Calculated properties

Within GGA-PBE, a (11-20) slab of Ag (about 7 Å thick, with copper in place of the outermost silver) (remark: doubtful: the k-mesh, or the interpolation on it, may be too coarse) is found to have a density of states within about 0.2 eV of the Fermi level of 0.295 states/eV per atom.

Within GGA-PBEsol, the (010) surface of Pt2Mo-type VNi2 (space group Immm) (7.0 Å film) is found to have a density of states within about 0.2 eV of the Fermi level of 1.258 states/eV per atom.

HfS2 (space group No. 194) was studied in PBE+D3(BJ) (remark: doubtful), where its density of states within about 0.2 eV of the Fermi level equals 0.098 states/eV per atom.

Within GGA-PBE, the (11-20) surface of MoHfC (space group No. 156) (t_film = 6.3 Å) is found to have a density of states within about 0.2 eV of the Fermi level of 0.715 states/eV per atom.

Within GGA-PBEsol, the (001) surface of Mo (t_film = 11.0 Å) is found to have a density of states within about 0.2 eV of the Fermi level of 0.954 states/eV per atom.

Within GGA-PBEsol, ordered Hf0.5Ti0.5Si (space group No. 31) is found to have a density of states within about 0.2 eV of the Fermi level of 0.270 states/eV per atom.

Within GGA-PBE, a (100) slab of NiCo2Ir (thickness ≈ 10 Å, indexed as {100} in the underlying tetragonal cell, Al substituted for the outermost Co) is found to have a density of states within about 0.2 eV of the Fermi level of 1.328 states/eV per atom, a spin polarisation near the Fermi level of -29.56 % and a largest spin moment on one atom of 1.737 μB.

CaNi2Ge2 (space group I4/mmm) was studied in GGA-PBE, where its density of states within about 0.2 eV of the Fermi level equals 0.612 states/eV per atom.

Within WC, a (111) slab of Au (slab thickness of about 12 Å) is found to have a density of states within about 0.2 eV of the Fermi level of 0.312 states/eV per atom.

Within rSCAN, a sheet of MoReS3Se (space group Pm) (1 layer) is found to have a density of states within about 0.2 eV of the Fermi level of 0.459 states/eV per atom.

The (110) surface of VGeSi (space group No. 22) (t_film = 8.2 Å) was studied in GGA-PBEsol, where its density of states within about 0.2 eV of the Fermi level equals 0.829 states/eV per atom.

Within DFT-LDA, Hf3Sb (space group No. 194) is found to have a density of states within about 0.2 eV of the Fermi level of 1.207 states/eV per atom.

A (10-10) slab of CuAuSb2 (about 11 Å thick, with silver in place of the outermost antimony) was studied in PBE+D3 (remark: doubtful), where its density of states within about 0.2 eV of the Fermi level equals 0.362 states/eV per atom.

Within r2SCAN meta-GGA, the (010) surface of Al2Ba3Si2 (space group No. 71) (t_film = 10.2 Å) is found to have a density of states within about 0.2 eV of the Fermi level of 0.639 states/eV per atom.

Within GGA-PBE, a (100) slab of Ni3Pt2Co (~13 Å thick, indexed on the ordered crystal's axes, outermost Pt replaced by Al) is found to have a density of states within about 0.2 eV of the Fermi level of 1.135 states/eV per atom, a spin polarisation near the Fermi level of -59.57 % and a largest spin moment on one atom of 1.904 μB.

rutile VO2 was studied in BLYP, where its density of states within about 0.2 eV of the Fermi level equals 0.526 states/eV per atom, its spin polarisation near the Fermi level equals 95.47 % and its largest spin moment on one atom equals 0.841 μB.

The (10-10) surface of hexagonal Laves phase Mg2Ca (t_film = 16.1 Å) was studied in GGA-PBEsol, where its density of states within about 0.2 eV of the Fermi level equals 0.756 states/eV per atom.

An atomically thin sheet of MoTiTe4 (space group No. 31) (1-layer slab) was studied in r²SCAN+D3(BJ), where its density of states within about 0.2 eV of the Fermi level equals 0.723 states/eV per atom.

Within GGA-PBE, CuCaP (space group No. 194) (remark: doubtful) is found to have a density of states within about 0.2 eV of the Fermi level of 0.083 states/eV per atom.

A (100) slab of NbTiO4 (thickness ≈ 10 Å, indexed as {110} in the underlying tetragonal cell, Se substituted for the outermost O) was studied in GGA-PBEsol, where its density of states within about 0.2 eV of the Fermi level equals 0.514 states/eV per atom, its spin polarisation near the Fermi level equals 16.45 % and its largest spin moment on one atom equals 0.540 μB.

An atomically thin sheet of ZrTaS4 (space group No. 10) (1-layer slab) was studied in GGA-PBEsol, where its density of states within about 0.2 eV of the Fermi level equals 0.367 states/eV per atom.

Cu3AgCo (space group No. 44) was studied in DFT-LDA, where its density of states within about 0.2 eV of the Fermi level equals 0.938 states/eV per atom, its spin polarisation near the Fermi level equals -68.32 % and its largest spin moment on one atom equals 1.692 μB.

HfTe2 (space group P-3m1) was studied in PBE+D3(BJ), where its density of states within about 0.2 eV of the Fermi level equals 0.297 states/eV per atom and its mean Fermi velocity equals 5.168 10⁵ m/s.

The (10-10) surface of dhcp Pd (t_film = 9.5 Å) was studied in rSCAN (remark: doubtful), where its density of states within about 0.2 eV of the Fermi level equals 2.009 states/eV per atom.